{"compound": "B2NP", "space_group": "P-4m2, No. 115", "system": "+3% biaxial strain in the (110) plane", "method": "evGW0@r²SCAN", "computed smallest direct gap [eV]": 2.402}
{"compound": "La3Bi6Sb2As", "space_group": "C2/m", "method": "HSE06 hybrid DFT", "computed band gap [eV]": 0.00}
{"compound": "Ga3AlAs2Sb2", "space_group": "C2, No. 5", "method": "MACE-MPA-0 (machine-learned potential)", "formation energy [eV/atom]": -0.26}
{"compound": "Mo2VTi2", "space_group": "R-3m, No. 166", "method": "HSE06 hybrid DFT", "formation energy [eV/atom]": -0.04}
{"compound": "AlPtTa", "space_group": "F-43m, No. 216", "method": "r2SCAN meta-GGA", "formation energy [eV/atom]": -0.79}
{"compound": "AuSr2Sb", "space_group": "Amm2, No. 38", "method": "r2SCAN meta-GGA", "remark": "doubtful: the gap is so narrow that the bands may be crossed or inverted", "computed band gap [eV]": 0.05}
{"compound": "SnCa6O8", "space_group": "Fm-3m, No. 225", "system": "at 4.5 GPa", "method": "WC", "computed band gap [eV]": 3.41}
{"compound": "FeFrF6", "space_group": "R-3, No. 148", "system": "on the lattice of FrOsF6", "method": "r²SCAN+rVV10", "largest spin moment on one atom [μB]": 2.413}